Calculations on amorphous Zr57Cu43 with DFT-r2SCAN (remark: a learned potential made the glass; the density missed its lab check) yield a mean coordination by solid-angle shells of 12.133 and a mean bond length by solid-angle shells of 2.954 Å.
Calculations on amorphous cobalt-zirconium-boron (69 at.% Co, 7 at.% Zr and 24 at.% B) with DFT-r2SCAN (remark: a learned potential made the glass; the density missed its lab check) yield a mean coordination by solid-angle shells of 11.975 and a mean bond length by solid-angle shells of 2.432 Å.